DFT results

rev-vdW-DF2 run on Ta dopant at the coincidence-site-lattice interface between Rh(111) and two stacked graphene sheets, interfacial area of 0.81 nm² per solute, 13:16 surface-cell matching, rotated 13.9°, strains of -1.6% and -1.6% applied to the graphene (remark: the same calculation in r2SCAN missed its lab check; an idealized interface, with no sites tried inside the graphene) finished: free-surface minus interface segregation energy per solute atom (Rice-Wang, negative = embrittling), with the solute on the Rh fracture surface = 0.03 eV
RPBE run on Sc at the Σ5 (210)[001] symmetric tilt grain boundary in bcc Mo, one solute atom per 0.89 nm² (remark: only its sign in r2SCAN was checked against measurements) finished: Rice-Wang embrittlement energy per solute atom, signed negative for embrittlers and positive for cohesion enhancers, solute at its lowest-energy site on either fracture surface = -1.02 eV
RPBE run on Ni-doped (10-13)[1-210] symmetric tilt GB in hcp Ru, areal solute density 1/0.67 nm⁻² (remark: only its sign in r2SCAN was checked against measurements) finished: Rice-Wang embrittlement energy per solute atom, signed negative for embrittlers and positive for cohesion enhancers, solute at its lowest-energy site on either fracture surface = -0.38 eV
GGA-PBEsol run on Hf at the coincidence interface of Rh(111) with Ti-terminated TiN(111), one solute atom per 1.00 nm², matched at 16:13 surface cells, rotated by 13.9°, TiN strained by -0.4% and -0.4% (remark: the same calculation in r2SCAN missed its lab check; an idealized interface, with no sites tried inside the TiN; the conductor would break within itself first) finished: free-surface minus interface segregation energy per solute atom (Rice-Wang, negative = embrittling), with the solute on the Rh fracture surface = -0.25 eV
RPBE run on Pd at the coincidence interface between Ru(0001) and bcc Ta(110), one solute per 0.76 nm² of interface, lattice-matched at 6:5 surface cells with a 19.5° twist, mismatch strain of 0.2% and -1.8% taken up by Ta (remark: the same calculation in r2SCAN missed its lab check; an idealized interface, with no sites tried inside the Ta; the conductor would break within itself first) finished: free-surface minus interface segregation energy per solute atom (Rice-Wang, negative = embrittling), with the solute on the Ta fracture surface = -1.38 eV
GGA-PBEsol run on P at the Ta-terminated Cu(111)/B1-TaN(111) coincidence interface, areal solute density 1/0.72 nm⁻², commensurate 13:9 surface cells, θ = 13.9°, ε(TaN) = -2.3%, -2.3% (remark: the same calculation in r2SCAN missed its lab check; an idealized interface, with no sites tried inside the TaN; the partner has distorted; the conductor would break within itself first) finished: change in Griffith work of interfacial separation per solute atom (Rice-Wang, negative if embrittling), solute on the TaN fracture surface = -1.29 eV
r2SCAN meta-GGA run on substitutional Mn on Mo sites at the MoSi2(110)/TaN(0001) interface (tetragonal MoSi2, Ta-terminated WC-type TaN), areal solute density 1/0.71 nm⁻², commensurate 4:9 surface cells, θ = 0.1°, ε(TaN) = 2.8%, 2.5% (remark: this method missed its lab check; an idealized interface, with no sites tried inside the TaN; the host has moments that may be an artifact; the conductor would break within itself first) finished: change in Griffith work of interfacial separation per solute atom (Rice-Wang, negative if embrittling), solute on the MoSi2 fracture surface = -0.39 eV, W_sep(segregated) − W_sep(clean) per unit area, solute on the MoSi2 fracture surface = -0.09 J m⁻²
GGA-PBEsol run on Mo-site P substitution at the coincidence interface joining tetragonal MoSi2(110) to TiN(001), areal solute density 1/1.06 nm⁻², commensurate 6:12 surface cells, θ = 1.7°, ε(TiN) = 2.7%, -3.8% (remark: the same calculation in r2SCAN missed its lab check; an idealized interface, with no sites tried inside the TiN) finished: change in Griffith work of interfacial separation per solute atom (Rice-Wang, negative if embrittling), solute on the TiN fracture surface = -0.08 eV